Calculated properties

With GGA-PBE, we obtain for cubic LiOsPb2O6 [Fm-3m] (remark: without LO-TO splitting) a maximum zone-center phonon frequency (no LO-TO splitting) of 758 1/cm.
With GGA-PBE, we obtain for Pb4S3Se [R-3m] (-1.6% uniaxial strain along [0001]) (remark: without LO-TO splitting) a maximum zone-center phonon frequency (no LO-TO splitting) of 222 1/cm.
Calculations on trigonal Mo2S3Se [P3m1] with DFT-LDA (remark: without LO-TO splitting) yield a maximum zone-center phonon frequency (no LO-TO splitting) of 468 1/cm.
With DFT-LDA, we obtain for trigonal Mg2ZnPAs [P3m1] (remark: without LO-TO splitting) a maximum zone-center phonon frequency (no LO-TO splitting) of 355 1/cm.
Calculations on hexagonal tin antimonide (SnSb) [P6/mmm] (1.5 GPa) with r²SCAN (remark: without LO-TO splitting) yield a maximum zone-center phonon frequency (no LO-TO splitting) of 137 1/cm.
Calculations on trigonal Al3P2As [P3m1] with GGA-PBE (remark: without LO-TO splitting) yield a maximum zone-center phonon frequency (no LO-TO splitting) of 427 1/cm.
Calculations on orthorhombic Al4P3As [Amm2] (-1.2% biaxial strain parallel to (001)) with PET-OMat-S (machine-learned potential) (remark: without LO-TO splitting) yield a maximum zone-center phonon frequency (no LO-TO splitting) of 424 1/cm.
Calculations on orthorhombic Ag5PS4I2 [Amm2] with revPBE+D3(BJ) (remark: without LO-TO splitting) yield a maximum zone-center phonon frequency (no LO-TO splitting) of 517 1/cm.
With GGA-PBEsol, we obtain for cubic diamond (carbon) (under uniaxial strain of +3% in the [001] direction) (remark: without LO-TO splitting) a maximum zone-center phonon frequency (no LO-TO splitting) of 1281 1/cm. As measured, unstrained C (diamond, Fd-3m) has a highest zone-centre phonon of 1332 cm⁻¹ (single crystal, Raman).
Calculations on orthorhombic InGa2As2Sb [Imm2] with PET-OMat-S (machine-learned potential) (remark: without LO-TO splitting) yield a maximum zone-center phonon frequency (no LO-TO splitting) of 240 1/cm.
With revPBE, we obtain for hcp Ni [P63/mmc] (+1.5% biaxial strain in the (0001) plane) (remark: without LO-TO splitting) a maximum zone-center phonon frequency (no LO-TO splitting) of 289 1/cm.
Calculations on tetragonal trisodium vanadate (Na3VO4) [I-42m] (+2.4% biaxial strain parallel to (001)) with GGA-PBEsol (remark: without LO-TO splitting) yield a maximum zone-center phonon frequency (no LO-TO splitting) of 817 1/cm.
Calculations on cubic HfTi3Se8 [P-43m] with PET-OMAD-S (machine-learned potential) (remark: without LO-TO splitting) yield a maximum zone-center phonon frequency (no LO-TO splitting) of 246 1/cm.
Calculations on TiHfCN [P3m1] with PET-OMat-S (machine-learned potential) (remark: without LO-TO splitting) yield a maximum zone-center phonon frequency (no LO-TO splitting) of 631 1/cm.
With PBE+D3(BJ), we obtain for NbMoS4 [P-6m2] (+2% biaxial strain in the (0001) plane) (remark: without LO-TO splitting) a maximum zone-center phonon frequency (no LO-TO splitting) of 432 1/cm.
Calculations on FePtB [Fmmm] with MACE-MPA-0 (machine-learned potential) (remark: without LO-TO splitting) yield a maximum zone-center phonon frequency (no LO-TO splitting) of 515 1/cm.